Simulation summary

single H atom inserted into amorphous W64B20N16, in one cell, at the highest saddle of the easiest endless path, with nearby atoms W 1.79, W 1.81, W 1.83 Å away, without zero-point energy by PBEsol on rescaled r2SCAN geometries (remark: not checked against measurements; for H in metallic glasses such barriers are mostly above the measured ones; a learned potential made the glass) => activation energy of permeability (per atom, from H2 gas) 0.60 eV, energy barrier to diffusion E_diff 0.77 eV
amorphous In-Zn oxide (In:Zn = 2:1), O atom (neighbours In at 2.04 Å (which has 6 O), In at 2.05 Å (5 O), In at 2.11 Å (5 O)), defect-free, quenched sample 8, 1 eV broadening, energy scale calibrated to ZnO's measured peak by r2SCAN with a full core hole (remark: not checked against measurements; a learned potential made the glass) => O K-edge XANES peak height (absolute cross section, peak 1 of 2) 0.76 Mb, O K-edge XAS intensity at the top of peak 2 of 2 (as a cross section) 0.99 Mb
V_S near the a-Al2O3/1L-MoS2 interface, 1.5 Å into the monolayer MoS2 from interface 2, at a site bonded to 3 Mo by HSE06+D3(BJ) (remark: one site in one model; a nearby site is lower; a lower state of another sort isn't counted; a broken-symmetry spin state; this method missed its lab check; includes rebonding) => ΔQ between the relaxed geometries of charge states 0 and -1 3.9 amu^½ Å
h-BN [#194], C_B-Mg_B, at the measured lattice, charge -1, spin 1/2, about C1 symmetry, nucleus: B with 3 N at 1.44 to 1.46 Å, 2.48 Å from the atom with the most spin by HSE06 (remark: this charge is never the stable one; in a test radical the isotropic part was over 25% off the all-electron value) => A(¹¹B) principal value (smallest in magnitude) 0.12 MHz, boron-11 HFC principal value (second largest in magnitude) 1.75 MHz, principal ¹¹B hyperfine coupling constant with the largest absolute value 9.35 MHz, part of the ¹¹B hyperfine constant a_iso due to core-electron spin polarization -4.71 MHz
LiNbO3-type LiTaO3, Fe_Ta by HSE06 (remark: less sure for a partly filled d or f shell; a charge may not be stable; an unsure finite-size correction; the carriers may be the host's own; the host's gap is unsure; this method missed its lab check) => trap level Et − Ev (+5/+4) 0.15 eV, trap depth Ec − Et (+5/+4) 5.28 eV
sixfold-coordinated site on the α-AlF3 (01-12) surface, reaction Al* + 3 F* + SiH4(g) → Al vacancy + AlHF2(g) + SiH3F(g) at a top Al atom (originally bonded to 6 F), 1.92 nm² cell by ωB97M-V//r2SCAN+rVV10 (remark: r2SCAN+rVV10 missed its lab check on which materials etch) => overall reaction energy per atom removed 5.93 eV
α-GaN, As_N-Fe_Ga, in its lowest form at each charge by r2SCAN (remark: not checked against measurements) => lowest principal elastic dipole moment at charge +1 and EF = Ev (positive sign: defect expands the lattice) 10.7 eV, intermediate principal value of the elastic dipole tensor (positive = expansive) for charge state +1, Fermi level at the VBM 23.5 eV, largest principal elastic dipole component, q = +1, Fermi level referenced to and set at the VBM (positive sign for lattice dilation) 23.5 eV
gaseous VCl3(NHtBu), name: (tert-butylamido)trichlorovanadium by G0W0@ωB97X-D3(BJ)//ωB97X-D3(BJ) (remark: not checked against measurements) => vertical ionization energy from occupied level 1 (counted from the HOMO, degenerate levels as one) 9.2 eV, vertical ionization energy from occupied level 2 (counted from the HOMO, degenerate levels as one) 10.1 eV, vertical ionization energy from occupied level 3 (counted from the HOMO, degenerate levels as one) 11.2 eV, vertical ionization energy from occupied level 4 (counted from the HOMO, degenerate levels as one) 11.6 eV, vertical ionization energy from occupied level 5 (counted from the HOMO, degenerate levels as one) 12.0 eV, vertical ionization energy from occupied level 6 (counted from the HOMO, degenerate levels as one) 12.1 eV
the gas-phase protolysis IrF6 + (CH3)2NNH2 → Ir(CH3N(CH3)NH)F5 + HF by transition-state theory with Eckart tunneling on r2SCAN-D4//ωB97X-D3(BJ) (remark: the same calculation in ωB97M-V missed its lab check on rates; in ωB97M-V at 300 °C it's limited by collisions, so only an upper bound; needs a change of spin, so may be far slower; overstated, as the saddle lies below the reactants; strong spin-orbit coupling is left out) => log₁₀(k∞/cm³ molecule⁻¹ s⁻¹) at 100 °C for the quartet pathway -9.5, log₁₀(k∞/cm³ molecule⁻¹ s⁻¹) at 200 °C for the quartet pathway -9.5, log₁₀(k∞/cm³ molecule⁻¹ s⁻¹) at 300 °C for the quartet pathway -9.6, log₁₀(k∞/cm³ molecule⁻¹ s⁻¹) at 400 °C for the quartet pathway -9.9
ZrN [#225], cadmium impurity atoms dissolved, rich limits set by the pure elements or spontaneous vacancies, ignoring other compounds by r2SCAN (remark: not checked against measurements) => equilibrium interstitial diffusion activation energy Q in the Zr-rich limit, measured from its lowest-energy site 9.55 eV, equilibrium interstitial diffusion activation energy Q in the N-rich limit, measured from its lowest-energy site 11.77 eV
amorphous InGaZnO_x (In/Ga/Zn molar ratio 3/2/1), Ga atom (bonded to 4 O at 1.81 to 1.87 Å) (the lower in coupling of 2 such), defect-free, quenched sample 5 by r2SCAN (remark: such values missed their lab check; a learned potential made the glass) => quadrupole interaction constant C_Q of the ⁷¹Ga nucleus 6.7 MHz, ηQ 0.79
an intermediate of the gas-phase ligand exchange GaH(CH3)2 + BH3 → GaH2(CH3) + BH2CH3, singlet, with both the old and the new bonds by PW6B95-D3(BJ)//ωB97X-D3(BJ) (remark: not checked against measurements) => 298 K enthalpy referenced to the isolated reactants -116.0 kJ mol⁻¹
NbSi2 [#180], sodium impurity atoms dissolved, rich limits set by the pure elements or spontaneous vacancies, ignoring other compounds by PBEsol on r2SCAN geometries (remark: the same calculation in r2SCAN missed its lab check) => Nb-rich equilibrium activation enthalpy of diffusion via V_Si, with its most stable site as the zero of energy 2.55 eV, Q (V_Si mechanism, equilibrium, Si-rich, from the most stable site) 4.89 eV
adsorbate-free β-Si3N4(0001), O atom (bonded to C and Al, and to Si of the surface) of intact adsorbed AlMe2(OiPr), coverage 0.67 per nm² by r2SCAN ΔSCF on r2SCAN+rVV10 geometries (remark: its lab check passed, but had no case like this; the surface is metastable, as it has a lower form; at best metastable, as a reacted form is lower) => O 1s binding energy (referenced to the vacuum level of the adsorbate-free surface, calibrated to one measured line) 539.14 eV
alpha-Al2O3, Hf_Al-Mg_Al, charge -1, spin 1/2, about C3 symmetry, nucleus: Mg with 6 O at 1.96 to 2.13 Å, part of the defect, 2.78 Å from the atom with the most spin by DD-PBE0 on HSE06 geometries (remark: the isotropic part lacks core polarization) => isotropic hyperfine constant a(²⁵Mg) 0.08 MHz, axial component b of the ²⁵Mg hyperfine tensor (A∥ = A_iso + 2b) -0.38 MHz
rutile TiO2 [P42/mnm], Mo on Ti's site, charge -1, spin 3/2, about D2h symmetry, nucleus: O with 3 Ti at 1.93 to 2.02 Å, 3.48 Å from the atom with the most spin, mean of 4 alike by r2SCAN on HSE06 geometries (remark: in a test radical the isotropic part was over 25% off the all-electron value) => a_iso(¹⁷O) -0.24 MHz, ¹⁷O anisotropic hfi parameter (A∥ − a)/2 -0.22 MHz
a-InGaZnO4 (6.9 OH/nm²), band of the Si-H stretch of SiH2 bonded to N and O (the higher in wavenumber of 2 such; one mode per cell) at the reacting site before the step O-H* + O-SiH2(NEt2)* → (O)2SiH2* + HNEt2 (earlier: SiH2(NEt2)2 binds at O-H and loses NEt2 as HNEt2), 1.2 nm² cell by rev-vdW-DF2 (remark: one small patch, and a learned potential made the glass) => average interatomic distance in the bonds that stretch 1.496 Å
a-SiO2 with 4.1 F/nm², ligand transfer F* + Si(CH3)3(NMe2) → NMe2* + SiF(CH3)3, which hands NMe2 to a top Si atom (originally bonded to 3 O and 1 F), 1.45 nm² cell by r2SCAN+rVV10 (remark: not checked against measurements; one patch of a glass that a learned potential made; the surface is metastable, as it has a lower form) => adsorption energy before reaction (negative if bound) -0.55 eV, overall reaction energy, separated reactants to separated products -0.36 eV, E(adsorbed products) − E(separated reactants) -0.56 eV, energy of the desorbed gaseous product relative to its adsorbed state 0.20 eV
gaseous NiH(dmamp)⁺, doublet, cation of: (1-dimethylamino-2-methyl-2-propoxo)hydridonickel by B2GP-PLYP-D3(BJ)//ωB97X-D3(BJ) (remark: spin-contaminated) => quartet–doublet electronic energy gap (EQ − ED) 0.21 eV
amorphous In-Ga oxide (In:Ga = 1:2), O atom (neighbours Ga at 1.80 Å (which has 4 O), Ga at 1.86 Å (5 O), In at 2.33 Å (6 O); 2.6 Å from the defect) at an O vacancy (charge 0; the missing O was bonded to 3 Ga; nearest metals Ga at 1.6 Å, Ga at 2.0 Å, Ga at 2.1 Å, In at 3.3 Å and Ga at 3.4 Å), 1 eV broadening, energy scale calibrated to ZnO's measured peak by LAK with a full core hole on r2SCAN geometries (remark: such values missed their lab check; a learned potential made the glass; includes a lasting rearrangement of the glass) => photon energy at which the O K-edge absorption cross section first reaches 0.25 Mb 531.84 eV, normalized first moment of the O K-edge XAS spectrum over 528–548 eV 538.57 eV, O K-edge XANES peak energy (peak 1 of 2) 534.3 eV, E_peak (O K-edge XAS, 2nd of 2 peaks) 538.4 eV
amorphous InGaZnO_x (In/Ga/Zn molar ratio 1/3/6), O atom (bonded to 1 Ga and 2 Zn at 1.85 to 1.96 Å), defect-free, quenched sample 5 by HSE06 on r2SCAN geometries (remark: such values missed their lab check; a learned potential made the glass) => ¹⁷O C_Q 4.92 MHz
an O vacancy near the interface of monoclinic ZrO2(001) on amorphous SiO2, 0.8 Å into the monoclinic ZrO2 from interface 2, at a site bonded to 2 Zr by HSE06 (remark: one site in one model) => net spin polarization N↑ − N↓ in charge state -1 1 μ_B, closest Zr–Zr distance across the vacancy at charge -1 3.18 Å, maximum Hirshfeld spin moment on a single atom (Zr), charge state -1 0.54 μ_B
oxygen vacancy near the interface of (110)-oriented In0.5Ga0.5As with Al2O3, 0.3 Å into the amorphous Al2O3 from interface 1, the upper (110) face of In0.5Ga0.5As against Al2O3, at a site bonded to 2 Al + 1 Ga, Fermi level at the VBM of In0.5Ga0.5As, against O2 molecules by HSE06 (remark: one site in one model; includes a wider rearrangement of the stack; not converged with the cell's size; not checked against measurements) => E^f (q = 0) 3.72 eV
homogeneous gas-phase protolytic reaction between SiH(CH3)2(OH) and H2O producing SiH(CH3)(OH)2 and CH4 by PW6B95-D3(BJ)//ωB97X-D3(BJ) => H(products) − H(reactants) at 298 K -115.1 kJ mol⁻¹